Calculations on the (10-10) surface of Pb5CdS6 (P-3m1) (3.6 Å film) with HSE06 hybrid DFT yield a calculated Eg^dir of 1.793 eV.
Calculations on V_Si^0 (next to 6 Au and 3 Y) in trigonal YAuSi (P31m, No. 157) (supercell size: 27 atoms, reference: pure elements) with PET-OMAD-S (machine-learned potential) yield a ΔEf of 1.00 eV.
With DFT (PBEsol), we obtain for Ag_Ru in cubic TbRuGa3 (Pm-3m, No. 221) (1 of 6 replaced) a lattice constant a of 6.356 Å, a mean distance between the dopant and its 8 nearest neighbours of 2.700 Å and a relative change in volume per atom of 1.364 %.
Calculations on a neutral S-on-Se antisite (site 5 of 5) in CdZn5SSe5 (Cm) (36-atom cell) with r2SCAN meta-GGA yield a calculated largest energy gap near the Fermi level of 1.758 eV and a calculated HOMO-LUMO gap of 1.758 eV.
With BEEF-vdW, we obtain for N_i^0 in tetragonal La2Zn4InGa3 (P-4m2, No. 115) (supercell size: 30 atoms, reference: pure elements) (remark: doubtful: it includes the strain energy of another functional's geometry) a ΔEf of 0.57 eV.
With DFT-LDA, we obtain for trigonal Zn6Se5Te (10-10) (P31m, No. 157) (18.1 Å thick) an ionization potential (IP) of 5.73 eV.
Calculations on W_Se^0 (site 5 of 6) in monoclinic TaW3S2Se6 (Pm, No. 6) (supercell size: 24 atoms, reference: pure elements) with r2SCAN meta-GGA (remark: doubtful: it includes the strain energy of another functional's geometry) yield a ΔEf of 5.63 eV.
With DFT (PBEsol), we obtain for rhombohedral Cu3Si2 (10-11) (R-3m, No. 166) (6.9 Å thick) a surface energy σ of 1.37 J m-2.